- NiCu (Pnma, no. 62), (100) surface, film thickness 10.5 Å: HSEsol (remark: doubtful: it includes the strain energy of another functional's geometry) surface energy 1.45 J m⁻²
- Mn2Fe (C2/m, no. 12), (100) surface, film thickness 8.6 Å: PBEsol (remark: doubtful) calculated energy band gap 0.00 eV